First-principles data

Si vacancy with added 3 H near the interface of SiO2 on the polar faces of 4H-SiC, 3.2 Å from the SiO2/4H-SiC(0001) Si-face interface (interface 1), on the 4H-SiC side
functional: HISS
remark: one site in one model; shallow levels aren't counted
favored charge state with the Fermi energy at the 4H-SiC VBM: 0.00 e
stable charge state at the CBM of 4H-SiC: -1 e

O vacancy near where Al2O3 meets the (0001) face of 4H-SiC, depth 2.9 Å in a-Al2O3 from interface 1 with the Si face (0001) of 4H-SiC, site with 3 Al neighbours
functional: r2SCAN
remark: one site in one model; shallow levels aren't counted; includes a wider rearrangement of the stack; a lower structure may be missing
favored charge state with the Fermi energy at the 4H-SiC VBM: 2 e
stable charge state at the CBM of 4H-SiC: 0.00 e